First-principles data

Task: estimate the DFT (PBE) result for InGaNAs(112̄0) [R3m] (7.4 Å film).
Answer: calculated direct gap Eg,dir 0.675 eV

Q: What does DFT (PBEsol) give for rock-salt BaS(110) [Fm3̄m] (20.2 Å film)?
A: The calculated direct gap Eg,dir is 1.615 eV.
Measurements on bulk BaS (NaCl structure, Fm-3m) find a smallest direct gap of 3.94 eV (2 K, at X).

Q: What does DFT-LDA give for a nanosheet of alpha-SnO (3 layers)?
A: The calculated direct gap Eg,dir is 1.718 eV.
Experiment gives bulk SnO (P4/nmm) a smallest direct gap of 2.27 eV.

Task: estimate the HSE06@PBE result for a nanosheet of ZrSn₃S₈ [P2/m] (1 layer).
Answer: calculated direct gap Eg,dir 2.258 eV